Simulation summary

Formula & Symmetry & Case & Method & Remark & Result \\
\hline
cubic intermetallic RuAl & Pm$\bar{3}$m & Rh diffusion via vacancies, Ru sublattice, paired with V_Ru, rich limits at the elemental references or the onset of spontaneous vacancy formation, other compounds not considered & r²SCAN & this method missed its lab check; diffusion in real samples may be far faster & Ru-rich activation energy for diffusion via equilibrium vacancies 3.90 eV; Al-rich activation energy for diffusion via equilibrium vacancies 2.48 eV \\
amorphous InGaZnO4 with 6.9 OH per nm² & - & band of the O-H stretch of OH bonded to In and Zr (mixed with the O-H stretch of OH bonded to Ga; one mode per cell) at the reacting site after the step O-ZrCl3* + H2O → O-ZrCl2(OH)* + HCl (earlier: ZrCl4 binds at O-H and loses Cl as HCl), 1.2 nm² cell & r2SCAN+rVV10 & one small patch, and a learned potential made the glass; other bonds also changed, which the equation doesn't show; the product may have lower forms & average length of the stretching bonds 0.962 Å; longitudinal interatomic force constant (Cartesian IFC) of the bond 49.8 eV/Å² \\
OH-terminated m-ZrO$_{2}$($\bar{1}$11) (4.5 bridging OH nm⁻²) & - & C atom (bonded to H and 3 F) of intact adsorbed CHF3, surface coverage 0.75 nm⁻² & r2SCAN+rVV10 & - & d_C-H 1.09 Å; shortest C–F bond length 1.33 Å; C-F bond length (max) 1.37 Å; vertical offset Δz from the highest non-H atom of the pre-adsorption surface 1.6 Å \\
hydroxylated m-HfO$_{2}$($\bar{1}$11) with 2.3 terminal and 2.3 bridging OH groups per nm² & - & loss peak (mostly the O-H stretch of hydrogen-bonded OH bonded to two Hf) in the infrared difference spectrum (after less before, reacting groups only, field normal to the surface, 20 cm-1 line width) of the step O-H* + MoF6 → O-MoF5* + HF, cell area 1.3 nm² & r2SCAN+rVV10 & not checked against measurements; other bonds also changed, which the equation doesn't show; the product may have lower forms & IR intensity loss per cell (equivalent single line of the same peak height) 75 km/mol \\
MoCl$_{5}$(g) + 13/3 SiH$_{3}$Cl(g) → MoSi$_{2}$(s) + 7/3 SiCl$_{4}$(g) + 13/2 H$_{2}$(g) & - & - & RPBE//rev-vdW-DF2 & this method missed its lab check, putting depositions too far uphill & ZPE-uncorrected reaction energy (electronic energies only) -4.37 eV; reaction free energy at 200 °C with each gas at 1 bar -5.78 eV; reaction free energy at 300 °C with each gas at 1 bar -6.03 eV; reaction free energy at 400 °C with each gas at 1 bar -6.28 eV \\
Si vacancy defect near the (001) Si/Al$_{2}$O$_{3}$ interface & - & 8.6 Å into the Si from interface 2, the lower (001) face of Si against Al2O3, at a site bonded to 4 Si & HSE & one site in one model & total spin magnetisation in charge state -1 1 Bohr magnetons; R$_{min}$(Si-Si) across the vacancy (charge -1) 2.73 Å; maximum on-site spin moment from Hirshfeld partitioning, on Si, charge state -1 0.44 Bohr magnetons \\
bare TiN (100) substrate & - & surface Ti atom (bonded to 5 N, and to Si of the adsorbate; level with the adsorbate-free surface's top heavy atom) beside the adsorbed product of the step Si2H6 → SiH3* + SiH3*, surface coverage 0.86 nm⁻² & PBEsol ΔSCF on r2SCAN+rVV10 geometries & its lab check passed, but had no case like this; the product may have lower forms & ΔBE(Ti 2p3/2) vs. the substrate peak -0.11 eV \\
TiSi2 & Cmcm & Ir migration by the vacancy mechanism, on Si's site, paired with a vacancy of Si, axes a < c < b & r²SCAN & not checked against measurements & impurity–vacancy binding energy (positive if attractive) -0.15 eV \\
H$_{2}$ adsorbate on the Al termination of Al$_{3}$Ta(110) with an existing N(CH$_{3}$)$_{2}$ adlayer (3.6 N(CH$_{3}$)$_{2}$ nm⁻²) & - & surface cell area 1.4 nm² & rev-vdW-DF2 & - & total net Bader charge summed over the adsorbate atoms -0.02 e; work function change upon adsorption, ΔΦ -0.01 eV; maximum harmonic vibrational wavenumber of the adsorbate 4231 cm^-1 \\
orthorhombic (Pca2_1) Hf$_{0.5}$Zr$_{0.5}$O$_{2}$(001) ferroelectric capacitor with W(110) electrodes at zero bias & - & 8 cation planes thick, ordered alloy, bcc W strained to fit the film, single domain, polarization counted from cubic fluorite, with Ge in place of all the outermost cations at its top interface, polarized toward the top interface & PBEsol with a finer k-mesh on r2SCAN+rVV10 geometries & the same calculation in HSE06 missed its lab check; an interface reacted & electron injection barrier at the electrode from which the polarization points away 1.25 eV; electron barrier height for polarization directed toward the interface 1.18 eV; hole SBH at the interface on the tail side of the polarization vector 2.78 eV; hole Schottky barrier height with polarization pointing toward the interface 2.85 eV \\
conversion of surface-bound Al(CH$_{3}$)$_{3}$ and PtF$_{6}$ into surface-bound Al(CH$_{3}$)$_{3}$F and PtF$_{5}$ on Pt(111) & - & - & harmonic transition-state theory on RPBE//rev-vdW-DF2 & a bond is so stretched that an adsorbate may be little more than its pieces; only an estimate, as no saddle converged & log10(k$_{f}$/s⁻¹) at 200 °C, per site at unit coverages 12.6; log10(k$_{f}$/s⁻¹) at 300 °C, per site at unit coverages 12.6; log10(k$_{f}$/s⁻¹) at 400 °C, per site at unit coverages 12.5; base-10 logarithm of the per-site reverse rate constant in s⁻¹ at 300 °C and unit coverages 0.1 \\
wurtzite AlN & - & Si$_{Al}$-V$_{N}$ complex, N↑ − N↓ equivalent to 0 μB at q = -2 and 1 μB at q = -3 & HISS & one charge is never the lowest (negative U); this method missed its lab check & ε(2-/3-) − E$_{v}$ 5.52 eV; E$_{c}$ − ε(2-/3-) 1.10 eV \\
a single Mn adatom on Rh(111) under 1.5% of biaxial compression & - & - & GGA-PBEsol & - & nearest-neighbour distance to Rh at the saddle point for the most facile hop 2.38 Å; transition-state height above the clean surface's topmost atom, for the lowest-barrier hop 1.94 Å; net atomic charge from Bader analysis at the saddle of the easiest hop 0.64 e; abs(μ$_{spin}$) on the adatom (Hirshfeld, easiest-hop saddle) 4.23 Bohr magnetons \\
Si(100)-(2×1) with every dimer capped by one OH and one H, the OH groups aligned on one side of the row & - & N atom (in a molecule with no bond to the surface; bonded to 3 C; one of 2 alike) of intact adsorbed 1,3-dimethylimidazol-2-ylidene, surface coverage 0.85 nm⁻² & r2SCAN+rVV10 & the surface is metastable, as it has a lower form; at best metastable, as a reacted form is lower & shortest N–C bond length 1.36 Å; N-C bond length (max) 1.45 Å; vertical offset Δz from the highest non-H atom of the pre-adsorption surface 2.6 Å \\
bare Ta(110) & - & Cl atom (bonded to 4 Ta of the surface) of reacted MoCl5 (split into Mo (on Ta) and 5 × Cl (on Ta)), coverage 0.81 per nm² & RPBE ΔSCF on r2SCAN+rVV10 geometries & not checked against measurements; other products may be lower & Cl 2p3/2 binding energy shift relative to Cl bonded to H in gas-phase HCl (work function of the adsorbate-free surface added) -2.88 eV \\
amorphous-phase Ga$_{2}$O$_{3}$ & - & reaction Ga-O + HF → Ga-F + H-O of one molecule with one Ga-O bond, single 1.84 Å bond picked for low TS energy, attacked Ga 4-fold coordinated by O, leaving O 3-fold coordinated by Ga with its other bonds at 94° and 118° to this one & PBE0-D3(BJ) on r2SCAN+rVV10 geometries & barely checked against measurements; a learned potential made the glass; probably about 0.2 eV too low, to judge by coupled cluster on molecules; the search is unsure in glasses with a metal; the attacked bond doesn't fully break & transition-state energy relative to the gas-phase molecule and pristine glass -0.22 eV; activation energy relative to the molecule's lowest-energy state next to the bond 0.12 eV \\
interstitial H near the Ge(001)/Al$_{2}$O$_{3}$ interface & - & 2.2 Å into the Ge from interface 2, the lower (001) face of Ge against Al2O3, bonded to 1 O at charge +1, bonded to 1 Ge at charge -1 & HSE & one site in one model; one charge is only metastable; its depth differs with its charge; this method missed its lab check & ε(+1/0) − E$_{VBM}$, Ge 1.68 eV; (+1/0) charge transition level below the CBM of Ge -1.01 eV; Fermi level above the amorphous Al$_{2}$O$_{3}$ VBM at which charge states +1 and 0 have equal formation energy 3.93 eV; trap level (+1/0) below E$_{C}$ of a-Al$_{2}$O$_{3}$ 1.50 eV; ε(+1/-1) − E$_{VBM}$, Ge 0.97 eV; (+1/-1) charge transition level below the CBM of Ge -0.30 eV \\
aqueous-phase Si–N bond breaking by H$_{3}$PO$_{4}$ in silicon nitride modeled by the Si(NHSiH$_{3}$)(NH$_{2}$)$_{2}$-NH$_{2}$ cluster & - & microsolvated by 3 extra waters, 1 mol/L etchant, associative route & ωB97M-V/C-PCM//B3LYP-D4 & this method missed its lab check & Gibbs free energy change from the separated reactants to the fourth intermediate (an adduct) at 25 °C -30.3 kJ/mol; ΔG(INT5, adduct) at 25 °C relative to separated reactants -91.1 kJ/mol \\
reaction Ru(C6H6)(chd)* → Ru(chd)* + C6H6* on Ru(10-15) & - & chd: 1,3-cyclohexadiene & harmonic transition-state theory on RPBE//rev-vdW-DF2 & an adsorbate's ring lies on the surface, and has nearly left its metal; no saddle, as the path falls straight to the products & log10(k$_{1}$/s⁻¹), forward step, T = 200 °C 13.0; log10(k$_{1}$/s⁻¹), forward step, T = 300 °C 13.1; log10(k$_{1}$/s⁻¹), forward step, T = 400 °C 13.1 \\
bare Mo(110) surface & - & surface Mo atom (bonded to H and 10 Mo; level with the adsorbate-free surface's top heavy atom; one of 4 alike) beside reacted SiH3(NEt2) (split into C4H11NSi (on Mo) and 2 × H (on Mo)), surface coverage 0.89 nm⁻² & RPBE ΔSCF on r2SCAN+rVV10 geometries & its lab check passed, but had no case like this; other products may be lower & Mo 3d5/2 core-level binding energy relative to E$_{F}$ (calibrated against one experimental peak) 227.69 eV; ΔBE(Mo 3d5/2) vs. the substrate peak -0.21 eV \\
pair of Cl-on-Se defects facing each other across a suspended 2H-WSe$_{2}$ monolayer & - & - & dielectric-dependent range-separated hybrid r2SCAN & - & stable defect charge q (E$_{F}$ = midgap) 0.00 e; maximum stable defect charge q$_{max}$ 2 e; lowest thermodynamically stable charge state -1 e \\
rutile GeO$_{2}$ & P4$_{2}$/mnm & Hg$_{Ge}$ center, N↑ − N↓ equivalent to 1 μB at q = -1 and 0 μB at q = -2 & HSE & - & ΔQ (-1/-2) 1.15 amu^½ Å; largest shift in atomic position between the relaxed -1 and -2 charge states 0.10 Å \\
amorphous In-Ga-Zn oxide (In:Ga:Zn = 1:3:6) & - & H atom (neighbours Zn at 1.62 Å (which has 3 O), Zn at 1.92 Å (4 O); nearest O at 2.50 and 2.64 Å) at an O vacancy with one H 2.4 Å away (charge 0; as H on metal; the missing O was bonded to 1 Ga and 2 Zn; the metals nearest to the vacant site are Zn at 1.6 Å, Ga at 1.8 Å, Ga at 2.7 Å, Zn at 2.9 Å and Zn at 3.4 Å) & LAK on r2SCAN geometries & a learned potential made the glass; this form is never the stable one in HSE06 & integrated s spin density within the atom's PAW sphere 0.009 electrons \\
SiH$_{3}$CH$_{3}$ adsorbate on the Si termination of Mo$_{3}$Si(110) with an existing N(CH$_{3}$)$_{2}$ adlayer (3.7 N(CH$_{3}$)$_{2}$ nm⁻²) & - & surface cell area 1.35 nm² & rev-vdW-DF2 & the layer rearranges into a higher form than its reference, and a lower one may exist; the search may have missed a lower arrangement of the layer & shortest interfacial Si–Mo bond, adsorbate Si to surface Mo 2.64 Å; shortest silicon-silicon bond from adsorbate to surface 2.72 Å; shortest interfacial H–Mo bond, adsorbate H to surface Mo 1.81 Å; intra-adsorbate C–H bond length 1.10 Å; intra-adsorbate C–Si bond length 1.90 Å; max. Si-H bond length (adsorbate) 1.72 Å \\